Calculations on gaseous W(OH) (name: hydroxotungsten) with PBE0-D3(BJ)//ωB97X-D3(BJ) (remark: not checked against measurements; a ground state's spin is unsure) yield an IP_vert of 7.21 eV, an IE_ad of 7.15 eV, a vertical electron affinity of 0.85 eV and an adiabatic electron affinity Eea of 0.93 eV.
Calculations on gaseous VO(OiPr)3 (name: triisopropoxooxovanadium) with ωB97M-V//ωB97X-D3(BJ) (remark: not checked against measurements) yield an IP_vert of 9.60 eV, an IE_ad of 9.05 eV, a vertical electron affinity of 0.54 eV, an adiabatic electron affinity Eea of 1.69 eV and an anion vertical electron detachment energy (VEDE) of 2.74 eV.
With r2SCAN-D4//ωB97X-D3(BJ), we obtain for gaseous ScCl3(AsH3) (name: (arsine)trichloroscandium) (remark: not checked against measurements) an IP_vert of 10.29 eV, an IE_ad of 9.64 eV, a vertical electron affinity of 0.46 eV, an adiabatic electron affinity Eea of 1.19 eV and an anion vertical electron detachment energy (VEDE) of 1.68 eV.
With CCSD(T)//ωB97X-D3(BJ), we obtain for gaseous SnH2F2 (name: difluorodihydridotin) (remark: not checked against measurements) an IP_vert of 12.69 eV, an IE_ad of 11.79 eV, an adiabatic electron affinity Eea of 0.79 eV and an anion vertical electron detachment energy (VEDE) of 2.77 eV.
Calculations on gaseous Si(vinyl)Cl2 (name: dichloro(vinyl)silicon) with r2SCAN-D4//ωB97X-D3(BJ) (remark: not checked against measurements) yield an IP_vert of 8.28 eV, an IE_ad of 7.20 eV, a vertical electron affinity of 1.29 eV, an adiabatic electron affinity Eea of 2.07 eV and an anion vertical electron detachment energy (VEDE) of 2.89 eV.
With B2GP-PLYP-D3(BJ)//ωB97X-D3(BJ), we obtain for gaseous ScCp3 (name: tris(cyclopentadienyl)scandium) (remark: not checked against measurements) an IP_vert of 6.73 eV, an IE_ad of 6.60 eV, a vertical electron affinity of 0.18 eV, an adiabatic electron affinity Eea of 0.44 eV and an anion vertical electron detachment energy (VEDE) of 0.45 eV.
With PBE0-D3(BJ)//ωB97X-D3(BJ), we obtain for gaseous AlMe2(OH2) (name: aquadimethylaluminium) (remark: not checked against measurements) an IP_vert of 6.13 eV, an IE_ad of 5.02 eV, a vertical electron affinity of 0.22 eV, an EA_ad (anion is a loosely bound fragment complex) of 0.75 eV and a VDE of the anion (dissociated into weakly bound fragments) of 1.46 eV.
With B2GP-PLYP-D3(BJ)//ωB97X-D3(BJ), we obtain for gaseous Ga(OAc)3 (name: tris(acetato)gallium) (remark: not checked against measurements) an IP_vert of 10.57 eV, an adiabatic ionization potential with rearrangement of the cation of 9.60 eV, an adiabatic EA (anion rearranges during geometry optimization) of 0.48 eV and an anion VDE (rearranged anion structure) of 3.21 eV.
Calculations on gaseous ZrCl3(NHtBu) (name: (tert-butylamido)trichlorozirconium) with B2GP-PLYP-D3(BJ)//ωB97X-D3(BJ) (remark: not checked against measurements) yield an IP_vert of 9.42 eV, an IE_ad of 8.79 eV, a vertical electron affinity of 0.41 eV, an adiabatic electron affinity Eea of 0.91 eV and an anion vertical electron detachment energy (VEDE) of 1.42 eV.
Calculations on gaseous TeMe(NCO) (name: (isocyanato)(methyl)tellurium) with B2GP-PLYP-D3(BJ)//ωB97X-D3(BJ) (remark: not checked against measurements) yield an IP_vert of 8.24 eV, an IE_ad of 8.14 eV, a vertical electron affinity of 0.20 eV, an adiabatic electron affinity Eea of 1.39 eV and an anion vertical electron detachment energy (VEDE) of 2.68 eV.
Calculations on gaseous P(NH2) (name: amidophosphorus) with CCSD(T)//ωB97X-D3(BJ) (remark: not checked against measurements; a ground state's spin is unsure) yield an IP_vert of 7.70 eV, an IE_ad of 7.47 eV, a vertical electron affinity of 0.52 eV and an adiabatic electron affinity Eea of 0.57 eV.
With ωB97M-V//ωB97X-D3(BJ), we obtain for gaseous HfClBr3 (name: tribromochlorohafnium) (remark: not checked against measurements) an IP_vert of 10.92 eV, an IE_ad of 10.50 eV, a vertical electron affinity of 0.88 eV, an adiabatic electron affinity Eea of 1.33 eV and an anion vertical electron detachment energy (VEDE) of 2.29 eV.
With CCSD(T)//ωB97X-D3(BJ), we obtain for gaseous InH(OH) (name: hydrido(hydroxo)indium) (remark: not checked against measurements) an IP_vert of 8.01 eV, an IE_ad of 7.11 eV, a vertical electron affinity of 1.36 eV, an adiabatic electron affinity Eea of 1.77 eV and an anion vertical electron detachment energy (VEDE) of 2.15 eV.
With r2SCAN-D4//ωB97X-D3(BJ), we obtain for gaseous Ir(thd)(CO) (name: carbonyl(2,2,6,6-tetramethyl-3,5-heptanedionato)iridium) (remark: not checked against measurements) an IP_vert of 7.36 eV, an IE_ad of 7.30 eV, a vertical electron affinity of 1.37 eV and an adiabatic electron affinity Eea of 1.73 eV.
With ωB97M-V//ωB97X-D3(BJ), we obtain for gaseous AlOCl2 (name: dichlorooxoaluminium) (remark: not checked against measurements) an IP_vert of 12.06 eV, an adiabatic ionization potential with rearrangement of the cation of 10.22 eV, a vertical electron affinity of 3.04 eV, an adiabatic electron affinity Eea of 3.55 eV and an anion vertical electron detachment energy (VEDE) of 4.03 eV.
Calculations on gaseous Mo(CO)3 (name: tricarbonylmolybdenum) with r2SCAN-D4//ωB97X-D3(BJ) yield an IP_vert of 8.34 eV and an IE_ad of 8.21 eV.
With ωB97M-V//ωB97X-D3(BJ), we obtain for gaseous AlH(AsH3) (name: (arsine)hydridoaluminium) (remark: not checked against measurements; the neutral has a lower form) an IP_vert of 7.47 eV, an IE_ad of 7.11 eV, a vertical electron affinity of 0.10 eV and an adiabatic EA (anion rearranges during geometry optimization) of 2.02 eV.
Calculations on gaseous CH (name: methylidyne) with CCSD(T)//ωB97X-D3(BJ) (remark: not checked against measurements) yield an IP_vert of 10.59 eV, a vertical electron affinity of 1.18 eV and an anion vertical electron detachment energy (VEDE) of 1.18 eV.
With ωB97M-V//ωB97X-D3(BJ), we obtain for gaseous SiEt4 (name: tetraethylsilane) (remark: not checked against measurements) an IP_vert of 9.62 eV and an IE_ad of 8.64 eV.
With CCSD(T)//ωB97X-D3(BJ), we obtain for gaseous AlClBr2 (name: dibromochloroaluminium) an IP_vert of 11.15 eV and an IE_ad of 10.65 eV.
With B2GP-PLYP-D3(BJ)//ωB97X-D3(BJ), we obtain for gaseous CH2I (name: iodomethyl radical) (remark: not checked against measurements) an IP_vert of 8.32 eV, a vertical electron affinity of 0.39 eV, an adiabatic electron affinity Eea of 1.02 eV and an anion vertical electron detachment energy (VEDE) of 1.83 eV.
Calculations on gaseous ZnMe(OPh) (name: methyl(phenoxo)zinc) with r2SCAN-D4//ωB97X-D3(BJ) (remark: not checked against measurements) yield an IP_vert of 7.72 eV, an IE_ad of 7.49 eV, an adiabatic electron affinity Eea of 0.37 eV and an anion vertical electron detachment energy (VEDE) of 1.62 eV.
With CCSD(T)//ωB97X-D3(BJ), we obtain for gaseous IrF2 (name: iridium difluoride) (remark: not checked against measurements) an IP_vert of 10.57 eV, an IE_ad of 10.53 eV and an adiabatic electron affinity Eea of 2.78 eV.
Calculations on gaseous Ga(OEt)2 (name: diethoxogallium) with r2SCAN-D4//ωB97X-D3(BJ) (remark: not checked against measurements) yield an IP_vert of 7.98 eV, an IE_ad of 7.01 eV, a vertical electron affinity of 1.46 eV, an adiabatic electron affinity Eea of 2.14 eV and an anion vertical electron detachment energy (VEDE) of 2.58 eV.